Simulation summary

interstitial H in amorphous In-Sn-Zn oxide (In:Sn:Zn = 1:1:1), mean over samples / HSE06 (relaxed in HSE06) (remark: a learned potential made the glass; not checked against measurements; the RPA puts such levels lower in energy; some of its traps are shallow in r2SCAN, and may ionise in a larger cell) / energy separation E_C − E_T for the +1/-1 transition between the lowest-energy sites of the two charge states: -0.70 eV
oxygen vacancy (V_O) in amorphous indium gallium magnesium oxide with In:Ga:Mg = 1:1:1, averaged over sites / HSE06 (remark: a learned potential made the glass; not checked against measurements; the RPA puts such levels lower in energy; at some sites another trap is over 1 eV lower) / (+2/0) CTL below the CBM: 0.33 eV / CTL (+2/0) depth from the CBM, including any downhill hop at each charge: 0.21 eV / ε(+2/0) referenced downward from E_CBM, both charge states constrained to one site: 0.46 eV
O interstitial in amorphous In-Ga-Zn-O (In:Ga:Zn = 3:1:1), where, in charge state 0, a peroxide bond joins an O lying 1.99 Å from Zn and 2.18 Å from In to an O lying 2.15, 2.24 and 2.64 Å from three In atoms / HSE06 (relaxed in HSE06) (remark: a learned potential made the glass; not checked against measurements, and a related check on crystals missed; the RPA puts such levels lower in energy; one site in one model; includes a lasting rearrangement of the glass) / (0/-2) CTL below the CBM: 0.52 eV
P on N's site beside a vacancy of N in free-standing monolayer h-BN / dielectric-dependent range-separated hybrid r²SCAN (remark: the conduction band edge is a weakly bound state; such values missed their lab check) / (+1/0) CTL below the CBM: 4.83 eV / (0/-1) CTL below the CBM: 2.41 eV
interstitial H in amorphous In2O3 (in cells of 150 atoms), mean over sites / r²SCAN (remark: a learned potential made the glass; not checked against measurements; the RPA puts such levels lower in energy) / E_c − E(+1/-1) (q = -1: hydride only): -1.66 eV
H interstitial in an amorphous In-Si mixed oxide (In:Si = 14:1 by moles of metal), averaged over sites / DD-PBE0 (remark: a learned potential made the glass; not checked against measurements; some of its traps are shallow in r2SCAN, and may ionise in a larger cell) / (+1/-1) CTL below the CBM: -0.92 eV / CTL (+1/-1) depth from the CBM, including any downhill hop at each charge: -0.92 eV
fluorine-on-oxygen substitutional defect in amorphous indium-gallium-zinc oxide (In:Ga:Zn molar ratio of 1:4:1), O site originally coordinated by two Ga at 1.82 and 1.83 Å and one Zn at 2.02 Å / r²SCAN (remark: a learned potential made the glass; not checked against measurements; one site in one model; one of its charges may have a lower form; the ion has left its site, so it's more like an interstitial near a neutral vacancy; it settled at another place or with other bonds; includes a lasting rearrangement of the glass) / (+1/-1) CTL below the CBM: -0.70 eV
nitrogen-on-oxygen substitutional defect in InGaZnO4 (amorphous), on an O site originally bonded to Ga (1.92 Å), Zn (2.00 Å), Ga (2.11 Å), In (2.25 Å) / HISS (remark: a learned potential made the glass; not checked against measurements, and a related check on crystals missed; a single hole may be bound too weakly; one site in one model) / (+1/0) CTL below the CBM: 0.98 eV / (+1/0) CTL above the VBM: 2.33 eV
self-trapped holes (a peroxide at charge +2) in amorphous In-Zn oxide (In:Zn = 5:1), on atoms within a few Å of an O site at the top of the valence band, originally bonded to In at 2.16 Å, In at 2.16 Å, In at 2.25 Å, In at 2.49 Å / HISS (remark: a learned potential made the glass; not checked against measurements, and a related check on crystals missed; a single hole may be bound too weakly; one site in one model) / (+2/+1) CTL below the CBM: 1.29 eV / (+1/0) CTL below the CBM: 1.79 eV / (+2/+1) CTL above the VBM: 1.62 eV / (+1/0) CTL above the VBM: 1.13 eV
H interstitial in amorphous In-Sn-Zn-O (In:Sn:Zn = 4:1:1), simulation cell of 150 atoms, sample ID 6 / r²SCAN (remark: a learned potential made the glass; not checked against measurements; the RPA puts such levels lower in energy; the trap may ionise in a larger cell) / energy separation E_C − E_T for the +1/-1 transition between the lowest-energy sites of the two charge states: -1.12 eV
Cl on O's site in amorphous Ga-Zn oxide (Ga:Zn = 1:5), at an O site originally bonded to Ga at 1.80 Å, Ga at 1.82 Å, Zn at 1.96 Å / HSE06 (remark: a learned potential made the glass; not checked against measurements; one site in one model; one of its charges may have a lower form; the ion has left its site, so it's more like an interstitial near a neutral vacancy; includes a lasting rearrangement of the glass) / (+1/-1) CTL below the CBM: -0.47 eV
O interstitial in an amorphous Ga-Zn mixed oxide (Ga:Zn = 5:1 by moles of metal), peroxide site (stable at charge 0), O(1) coordinated by Ga 1.89 Å, O(2) by Ga 1.93 Å and Ga 1.96 Å / HSE06 (remark: a learned potential made the glass; not checked against measurements, and a related check on crystals missed; a single hole may be bound too weakly; one site in one model; a lower form of another sort isn't counted) / (0/-1) CTL below the CBM: 0.84 eV / (-1/-2) CTL below the CBM: 2.09 eV / (-1/-2) CTL above the VBM: 1.23 eV
rhombohedral molybdenum disulfide, B atom occupying a Mo lattice site (B_Mo) / DD-RSH-CAM (remark: this method missed its lab check) / (-1/-2) CTL below the CBM: 0.46 eV
an O vacancy holding one H in amorphous In-W-Zn oxide (In:W:Zn = 3:1:2), mean over sites / HISS (remark: a learned potential made the glass; not checked against measurements; single trapped electrons weren't searched, and may be lower in hybrids; at some sites another trap is over 1 eV lower) / (+1/-1) CTL below the CBM: 0.12 eV / CTL (+1/-1) depth from the CBM, including any downhill hop at each charge: -0.07 eV
O interstitial in an amorphous In-Zn mixed oxide (In:Zn = 1:3 by moles of metal), site where the 0 charge state forms a peroxide anion, one O coordinated to three Zn at 1.98, 2.04 and 2.42 Å, the other to two Zn at 1.98 and 2.04 Å / DD-PBE0 (remark: a learned potential made the glass; not checked against measurements, and a related check on crystals missed; one site in one model; includes a lasting rearrangement of the glass) / (0/-2) CTL below the CBM: 0.85 eV
fluorine-on-oxygen substitutional defect in amorphous indium-gallium-zinc oxide (In:Ga:Zn molar ratio of 5:1:3), where the removed O had bonds to Zn (1.99 and 2.12 Å) and In (2.08 and 2.19 Å) / r²SCAN (remark: a learned potential made the glass; not checked against measurements; one site in one model; one of its charges may have a lower form; may include the glass's own relaxation; in a larger cell the conduction band may take its electrons) / (+1/-1) CTL below the CBM: -0.97 eV